Computed values

When a Ge vacancy near the heterointerface of Si0.75Ge0.25 coherently grown on Si(001) (distance from interface 1 into Si0.75Ge0.25 = 0.7 Å, 4 bonds to Si) is calculated with HSE06 hybrid DFT (remark: one site in one model; the defect moves or rebonds away from this site; this method missed its lab check), the trap energy ET − Ev in Si0.75Ge0.25 band-edge reference, vertical transition -1 → -2 is 0.96 eV, the trap energy ET − Ev in Si0.75Ge0.25 band-edge reference, vertical transition -2 → -1 is 0.47 eV and the mass-weighted structural difference between the equilibrium geometries in charge states -1 and -2 is 7.4 amu^½ Å. We ran HSE06 hybrid DFT on a Si vacancy near the interface of SiO2 on Si0.75Ge0.25(001) strained to Si (0.6 Å into the Si0.75Ge0.25 from interface 2, at a site bonded to 2 O + 2 Si) (remark: one site in one model; one charge is only metastable; includes a wider rearrangement of the stack; not converged with the cell's size; this method missed its lab check) and found that its trap energy ET − Ev in Si0.75Ge0.25 band-edge reference, vertical transition +1 → 0 is 0.24 eV, its lattice relaxation energy following the vertical +1 → 0 transition is 0.30 eV and its mass-weighted structural difference between the equilibrium geometries in charge states +1 and 0 is 2.6 amu^½ Å.